{"formula": "FeNiAs", "sg": "P-62m", "xc": "SevenNet-0 (machine-learned potential)", "remark": "not the ground state", "mean atomic volume [A^3/atom]": 12.5}